Computed values

Task: estimate the B3LYP-D4/C-PCM result for the aqueous cleavage of the Si-O bond of SiF3-OSi(OH)3 (a cluster model of SiO2) by H3PO4 (6 further explicit waters, etchant at 1 mol/L, associative path) (remark: this method missed its lab check; a lower path may exist).
Answer: Gibbs energy rise at 25 °C (between the two points that set ωB97M-V's barrier) 23.6 kJ/mol

Q: What does B3LYP-D4/C-PCM give for Ga–As bond oxidation in Ga(OH)2(H2O)-AsH2 (GaAs cluster model) by aqueous H2O2 (reactants plus 6 explicit H2O, etchant conc. 1 M, multistep oxidative route) (remark: this method missed its lab check; the metal has fewer neighbors than in many solids, so may react far more easily than its film; the metal may hold too few waters; ωB97M-V's barriers on metals are below measured ones)?
A: The Gibbs energy rise at 25 °C (between the two points that set ωB97M-V's barrier) is 91.5 kJ/mol.

Q: What does B3LYP-D4/C-PCM give for the aqueous oxidation of the Si-Si bond of SiF3-SiH2BH3⁻ (a cluster model of boron-doped silicon) by H2O2 (3 further explicit waters, etchant at 1 mol/L, multistep oxidation) (remark: this method missed its lab check)?
A: The Gibbs energy rise at 25 °C (between the two points that set ωB97M-V's barrier) is 72.2 kJ/mol.

Q: What does B3LYP-D4/C-PCM give for the Sn(OH)3-NHSn(OH)3 + HF reaction in water (Sn–N cleavage, cluster model of an oxidized Sn nitride surface) (microsolvated by 3 extra waters, 1 mol/L etchant, metal binds the entering ligand first) (remark: this method missed its lab check; the metal has fewer neighbors than in many solids, so may react far more easily than its film; the metal may hold too few waters; ωB97M-V's barriers on metals are below measured ones; forms with a further bridge, which can be much lower, were left out)?
A: The Gibbs energy rise at 25 °C (between the two points that set ωB97M-V's barrier) is 69.8 kJ/mol.